DFT results

Q: What does rVV10 give for triclinic C23H12F3NO6Te4 [P-1] (remark: without LO-TO splitting)?
A: The top zone-centre optical mode is 3181 cm-1.

Task: estimate the SevenNet-0+D3(BJ) (machine-learned potential) result for monoclinic K2HgCl4 [C2/m] (remark: doubtful: it relaxed to a cell whose proportions differ from the given one's by over 8%; without LO-TO splitting).
Answer: top zone-centre optical mode 234 cm-1

Q: What does PET-OMAD-S (machine-learned potential) give for HfTa [Pm-3m] (-1.5% biaxial strain in the (001) plane) (remark: without LO-TO splitting)?
A: The top zone-centre optical mode is 142 cm-1.

Q: What does PET-OMat-S (machine-learned potential) give for Pb2ZnWO6 [Fm-3m] (remark: without LO-TO splitting)?
A: The top zone-centre optical mode is 809 cm-1.

Q: What does PET-OMat-S (machine-learned potential) give for tetragonal MnFe3Pt [I4mm] (remark: without LO-TO splitting)?
A: The top zone-centre optical mode is 270 cm-1.

Q: What does SevenNet-0 (machine-learned potential) give for K6H2ClF3 [Cm] (remark: without LO-TO splitting)?
A: The top zone-centre optical mode is 706 cm-1.

Task: estimate the SevenNet-l3i5 (machine-learned potential) result for orthorhombic Al3P2As [Immm] (remark: without LO-TO splitting).
Answer: top zone-centre optical mode 299 cm-1

Task: estimate the PET-OMat-S (machine-learned potential) result for B2 MoW [Pm-3m] (remark: without LO-TO splitting).
Answer: top zone-centre optical mode 176 cm-1

Q: What does PET-OMat-S (machine-learned potential) give for tetragonal PuOF [P4/nmm] (remark: without LO-TO splitting)?
A: The top zone-centre optical mode is 427 cm-1.

Q: What does DFT-PBEsol give for Ca5PdCu4 [P4/mmm] (remark: without LO-TO splitting)?
A: The top zone-centre optical mode is 223 cm-1.

Task: estimate the PET-OMat-S (machine-learned potential) result for monoclinic La2Pd4Pt2Si [C2/m] (remark: without LO-TO splitting).
Answer: top zone-centre optical mode 376 cm-1

Q: What does DFT-PBEsol give for tetragonal Cs2NbO3F [I4mm] (remark: without LO-TO splitting)?
A: The top zone-centre optical mode is 793 cm-1.

Q: What does DFT-HSE06 give for rhombohedral Pt3Pd4 [R3] (remark: without LO-TO splitting)?
A: The top zone-centre optical mode is 205 cm-1.

Task: estimate the PET-MAD-S 1.6 (machine-learned potential) result for orthorhombic NaCaClBr2 [Cmcm] (remark: without LO-TO splitting).
Answer: top zone-centre optical mode 242 cm-1

Task: estimate the PET-OMat-S (machine-learned potential) result for monoclinic Ir2Co2RhAl5 [C2/m] (remark: without LO-TO splitting).
Answer: top zone-centre optical mode 369 cm-1

Task: estimate the MACE-MPA-0 (machine-learned potential) result for Ti4IrNiAl6 [Imm2] (remark: without LO-TO splitting).
Answer: top zone-centre optical mode 340 cm-1

Task: estimate the MACE-MPA-0 (machine-learned potential) result for rhombohedral Sc2SbSe [R-3m] (remark: without LO-TO splitting).
Answer: top zone-centre optical mode 182 cm-1

Q: What does r2SCAN+D3(BJ) give for triclinic C46H44N6S2 [P-1] (remark: without LO-TO splitting)?
A: The top zone-centre optical mode is 3255 cm-1.

Q: What does PET-MAD-S 1.6 (machine-learned potential) give for NaBaLaBr6 [P3] (remark: without LO-TO splitting)?
A: The top zone-centre optical mode is 150 cm-1.

Q: What does PET-OMAD-S (machine-learned potential) give for trigonal In5AlP4Sb2 [P3m1] (remark: without LO-TO splitting)?
A: The top zone-centre optical mode is 422 cm-1.

Task: estimate the DFT-PBEsol result for tetragonal SrCdTi2N4 [P4mm] (remark: without LO-TO splitting).
Answer: top zone-centre optical mode 814 cm-1

Q: What does MACE-MPA-0 (machine-learned potential) give for Ba3Gd2Se6 [I4/mmm] (remark: without LO-TO splitting)?
A: The top zone-centre optical mode is 205 cm-1.

Task: estimate the DFT-r2SCAN result for rhombohedral CrFe5Pt [R3m] (remark: doubtful; without LO-TO splitting).
Answer: top zone-centre optical mode 286 cm-1

Task: estimate the PET-OMAD-S (machine-learned potential) result for B2 CuZn (remark: without LO-TO splitting).
Answer: top zone-centre optical mode 205 cm-1

Task: estimate the DFT-PBEsol result for orthorhombic Cu5Fe [Cmmm] (remark: without LO-TO splitting).
Answer: top zone-centre optical mode 266 cm-1

Q: What does DFT-PBEsol give for tetragonal Ti5Pt4Au [P4/mmm] (remark: without LO-TO splitting)?
A: The top zone-centre optical mode is 292 cm-1.

Task: estimate the DFT-HSE06 result for hexagonal CsScS2 [P63/mmc] (remark: without LO-TO splitting).
Answer: top zone-centre optical mode 369 cm-1

Q: What does MACE-MPA-0 (machine-learned potential) give for hexagonal Zr4HgC2Bi [P-6m2] (remark: without LO-TO splitting)?
A: The top zone-centre optical mode is 445 cm-1.

Q: What does SevenNet-0 (machine-learned potential) give for NaSeO2F [P21/m] (remark: without LO-TO splitting)?
A: The top zone-centre optical mode is 847 cm-1.

Task: estimate the DFT-r2SCAN result for trigonal KZnCoH6 [P312] (remark: without LO-TO splitting).
Answer: top zone-centre optical mode 1887 cm-1

Q: What does DFT (LDA) give for trigonal Mg2TaSe3 [P-3m1] (remark: without LO-TO splitting)?
A: The top zone-centre optical mode is 327 cm-1.

Task: estimate the DFT-PBEsol result for trigonal BeCd5S4Te2 [P3m1] (remark: without LO-TO splitting).
Answer: top zone-centre optical mode 563 cm-1